Calculations on an O atom (in C4H10AlO; bonded to C and Al) of reacted AlMe2(OiPr) (split into C4H10AlClO (with Cl from the slab, with no bond to the surface) and CH3 (on Si)) on Si(111), with one Cl on each top Si atom (coverage 0.87 per nm²) with PBEsol ΔSCF on r²SCAN+rVV10 geometries (remark: not checked against measurements; other products may be lower) yield an O 1s core-level shift (CLS) referenced to the O with bonded neighbors C and Al in the free Me2Al(OiPr) molecule of -0.51 eV.
With LAK ΔSCF on r²SCAN geometries, we obtain for an O atom (neighbours Ga at 1.84 Å (which has 4 O), Zn at 1.93 Å (4 O), Zn at 1.96 Å (4 O); 3.05 Å from the defect) at an O vacancy holding one H (charge +1; as H on metal; the missing O was bonded to 4 Zn; nearest metals Zn at 1.9 Å, Zn at 2.0 Å, Zn at 2.0 Å, Zn at 2.4 Å and Zn at 3.1 Å) in a-GaZnO (Ga:Zn = 1:5) (remark: not checked against measurements; a learned potential made the glass; without the cell's charged background, about 0.2 eV higher per unit of positive charge) an O 1s core-level shift (CLS) from the mean O binding energy in the pristine film of -0.01 eV.
Calculations on an O atom (of a hydroxyl; neighbours Ga at 2.01 Å (which has 5 O), In at 2.20 Å (6 O); H at 0.973 Å; 0.97 Å from the defect) at interstitial H (charge -1; as a hydroxyl; nearest metals Ga at 2.4 Å, Ga at 2.6 Å, In at 2.7 Å, Ga at 2.9 Å and In at 2.9 Å) in a-InGaO (In:Ga = 1:2) with LAK ΔSCF on r²SCAN geometries (remark: a learned potential made the glass; metals trap two of the electrons, and in HSE06 such forms are almost never as stable as charge +1; includes a lasting rearrangement of the glass; without the cell's charged background, about 0.2 eV higher per unit of positive charge) yield an O 1s core-level shift (CLS) from the mean O binding energy in the pristine film of 1.16 eV.
Calculations on an O atom (bonded to C, and to In of the surface) of intact adsorbed acetic acid on C-type (bixbyite) In$_{2}$O$_{3}$(111) without adsorbates (surface concentration Γ = 0.56 nm⁻²) with HSE06 ΔSCF on r²SCAN+rVV10 geometries (remark: not checked against measurements; at best metastable, as a reacted form is lower) yield an O 1s XPS chemical shift referenced to the O atom bonded to C in the free AcOH molecule of -3.08 eV.
With HSE06 ΔSCF on r²SCAN geometries, we obtain for an O atom (neighbours Ga at 1.82 Å (which has 5 O), Ga at 1.92 Å (5 O), Ga at 1.98 Å (5 O); 2.2 Å from the defect) at an O vacancy (charge 0; the missing O was bonded to 3 Ga; nearest metals Ga at 1.4 Å, Ga at 1.5 Å, Ga at 2.8 Å, Ga at 3.2 Å and Ga at 3.3 Å) in amorphous-phase Ga$_{2}$O$_{3}$ (remark: not checked against measurements; a learned potential made the glass) an O 1s core-level shift (CLS) from the mean O binding energy in the pristine film of 0.41 eV.
Calculations on an O atom (in HORu; bonded to H and Ru; accepting an H bond from O) of the adsorbed product of the step O-Ru(EtCp)* + H2O + H2O → O-Ru(OH)* + EtCpH + H2O (earlier: Ru(EtCp)(dmpd) binds at O-H and loses dmpd as Hdmpd; dmpd = 2,4-dimethylpentadienyl) on (101)-oriented α-cristobalite SiO$_{2}$ with a single-silanol surface concentration of 4.9 × 10¹⁴ cm⁻² (surface concentration Γ = 0.61 nm⁻²) with HSE06 ΔSCF on r²SCAN+rVV10 geometries (remark: not checked against measurements; the product may have lower forms) yield an O 1s chemical shift referenced to the oxygen atom bonded to 2 H in the free H$_{2}$O molecule of -2.15 eV.
With r²SCAN ΔSCF on HSE06 geometries, we obtain for an O atom (bonded to 2 Hf at 2.14 to 2.30 Å and 2 Zr at 2.21 to 2.33 Å; 4.6 Å from the defect's centre; 2.3 Å into the orthorhombic Hf0.5Zr0.5O2 from the interface) at an O vacancy (charge 0; 1.9 Å into the amorphous SiO2 from the interface) in a stack of o-phase Hf$_{0.5}$Zr$_{0.5}$O$_{2}$(100) on an amorphous SiO$_{2}$ layer (remark: atoms' shifts narrowly missed their lab check; one small model of the interface; the alloy is an ordered stand-in) an O 1s chemical shift relative to the same atom in the absence of the defect of 0.00 eV.
With HSE06 ΔSCF on r²SCAN geometries, we obtain for an O atom (neighbours Ga at 1.87 Å (which has 4 O), Ga at 1.88 Å (4 O), Ga at 1.92 Å (4 O); 2.9 Å from the defect) at an O vacancy (charge 0; the missing O was bonded to 1 In and 2 Ga; nearest metals Ga at 1.6 Å, In at 1.7 Å, Ga at 2.8 Å, Ga at 3.2 Å and Ga at 3.6 Å) in a-InGaZnO (In:Ga:Zn = 2:3:1) (remark: not checked against measurements; a learned potential made the glass; includes a lasting rearrangement of the glass) an O 1s core-level shift (CLS) from the mean O binding energy in the pristine film of 1.30 eV.
With LAK ΔSCF on r²SCAN geometries, we obtain for an O atom (of a hydroxyl; neighbours In at 2.09 Å (which has 6 O), In at 2.19 Å (5 O); H at 0.976 Å; 0.98 Å from the defect) at interstitial H (charge +1; as a hydroxyl; nearest metals Zn at 2.5 Å, In at 2.6 Å, In at 2.6 Å, In at 3.3 Å and Zn at 3.4 Å) in a-InGaZnO (In:Ga:Zn = 4:1:1) (remark: a learned potential made the glass; without the cell's charged background, about 0.2 eV higher per unit of positive charge) an O 1s core-level shift (CLS) from the mean O binding energy in the pristine film of 0.95 eV.
Calculations on an O atom (of a hydroxyl; neighbours Zn at 2.03 Å (which has 4 O), In at 2.24 Å (6 O), In at 2.26 Å (5 O); H at 1.011 Å; 1.01 Å from the defect) at interstitial H (charge +1; as a hydroxyl; nearest metals Zn at 2.3 Å, Zn at 2.4 Å, In at 2.5 Å, In at 2.7 Å and Zn at 2.9 Å) in amorphous In-Zn oxide (In:Zn = 1:5) with LAK ΔSCF on r²SCAN geometries (remark: a learned potential made the glass; without the cell's charged background, about 0.2 eV higher per unit of positive charge) yield an O 1s core-level shift (CLS) from the mean O binding energy in the pristine film of 1.29 eV.
With LAK ΔSCF on r²SCAN geometries, we obtain for an O atom (neighbours Zn at 1.97 Å (which has 4 O), Zn at 2.02 Å (4 O), In at 2.15 Å (5 O), In at 2.32 Å (5 O)) in a-InZnO (In:Zn = 1:1) (defect-free, melt-quenched sample 5) (remark: not checked against measurements; a learned potential made the glass) an O 1s core-level shift (CLS) from the mean O binding energy in the pristine film of 0.15 eV.
With PBEsol ΔSCF on r²SCAN geometries, we obtain for Ta on Zr's site next to interstitial H in monoclinic ZrO2 (space group P21/c) (charge 0, atom: O with 1 Ta at 1.96 Å and 2 Zr at 2.11 to 2.22 Å, 2.0 Å from the defect) (remark: such values missed their lab check) an oxygen 1s core-electron binding energy minus its value at the same site in the defect-free lattice of 0.33 eV and an O 1s XPS chemical shift vs. the mean of all oxygen sites in the defect-free crystal of 0.11 eV.